DFT results

Within rev-vdW-DF2, a sheet of SrBi2O4 (R-3m) (2 layers) is found to have a cleavage energy E<sub>cl</sub> of 0.3 J/m2.
ZrTi2V3C6 (P-1) was studied in HSE12s, where its D(E) averaged from about 0.4 eV below to about 0.4 eV above E<sub>F</sub> equals 0.325 states/eV per atom.